At the r²SCAN with HSE06 band edges level, Rh at the Hf position (RhHf) in ordered Hf0.5Zr0.5O2 in P2_1, no. 4 (alloy with an ordered atomic arrangement) (remark: such peaks were too low in GaN) shows an emission maximum assuming radiative electron capture by a center of charge 0 of 2.80 eV.